## wurtzite CdSe (P63mc), (10-10) surface, 11.2 Å film
PBEsol results
ionization potential: 5.67 eV
expt.: CdSe (wurtzite, P63mc): ionisation energy = 6.62 eV (photothreshold)